Computed values

At the HSE12s level, the (0 1 0) face of Al3Ir (Cmcm) (9.5 Å thick film) shows a theoretical VBM–CBM gap of 0.0 eV.
According to r2SCAN meta-GGA, a neutral Te-on-Se antisite (next to 1 Pd, 2 Pt and 1 Te) in PdPtTe2Se2 (Pc) (24-atom supercell) has a mean outward relaxation of the nearest neighbours around the defect of 0.064 angstrom and a maximum host-atom displacement of 0.075 angstrom.
In experiments on MnAl (τ, P4/mmm), the ordered moment is 1.94 μB (for Mn). According to HSE06 hybrid DFT, MnAl (Pm-3m) has a density of states within about 0.4 eV of the Fermi energy of 0.322 states/eV per atom, a spin polarisation in the vicinity of the Fermi level of -46.73 % and a maximum spin magnetic moment on a single atom of 3.732 μ_B.
At the SG4 level, an ultrathin sheet of TlAsS2 (P-1) (number of layers: 2) shows a direction-averaged hole mass m_h (harmonic mean) of 0.821 m_e.
According to DFT (PBEsol), Al5Ru6W (Cmmm) has a cell volume per atom of 13 A^3/atom.
According to r2SCAN meta-GGA, a neutral As-on-Cu antisite (9-fold site) in Cu8CaAs4 (I4/m) (26-atom supercell) has a density of states within about 0.4 eV of the Fermi energy of 0.261 states/eV per atom.
At the r2SCAN+SOC level, AuMg2 (Pnma) shows a density of states within about 0.4 eV of the Fermi energy of 0.312 states/eV per atom.
At the HSE06 hybrid DFT level, the (1 1 0) face of ZnAgTe2 (I-42d) (4.4 Å thick film) shows a work function φ of 5.9 eV.
At the rev-vdW-DF2 level, Ag substituting for Ir in IrGa4Al (I4/mcm) (25% Ag) (remark: doubtful: the k-mesh, or the interpolation on it, may be too coarse) shows a density of states within about 0.4 eV of the Fermi energy of 0.327 states/eV per atom.
According to HSE06+D3(BJ), VS2N3Cl2 (P-1) has a theoretical largest energy gap near the Fermi level of 1.667 eV and a theoretical E_LUMO − E_HOMO of 1.667 eV.
At the r2SCAN meta-GGA level, Cs2Br2Cl3F (P3m1) shows a m_e* of 1.31 m_e.
According to r2SCAN meta-GGA, the (110) surface of VPtGa (I4mm) (7.8 Å film) has a surface energy γ of 1.9 J/m2.